Computed values

hybrid DFT (HSE06) run on gallium arsenide, manganese replacing gallium, charge -1, spin 5/2, about Td symmetry, nucleus: As with 4 Ga at 2.45 to 2.46 Å, 10.13 Å from the atom with the most spin, mean of 12 alike (remark: the isotropic part lacks core polarization; in a test radical the isotropic part was over 25% off the all-electron value) finished: A_iso(⁷⁵As) = 0.81 MHz, b(⁷⁵As) (anisotropic hf term, A∥ = a + 2b) = 0.07 MHz